Computed values

DD-r2SCAN run on 4H-SiC, carbon-site fluorine paired with a vacant carbon site, on the quasi-cubic site of C and the quasi-cubic site of C, net spin 1 μB at charge 0 and 0 μB at charge -1 (remark: such values missed their lab check) finished: E_em^vert (e⁻ capture, initial q = 0) = 0.46 eV, E_abs for electron photoemission to the conduction band from q = -1 (vertical) = 1.80 eV, vertical emission energy for radiative hole capture at charge state -1 = 1.70 eV, vertical valence-band-to-defect transition energy, initial charge 0 = 3.04 eV